formula	space group	method	formation energy [eV per atom]
Ag4Sr3Te	R-3m	r²SCAN+rVV10	-0.67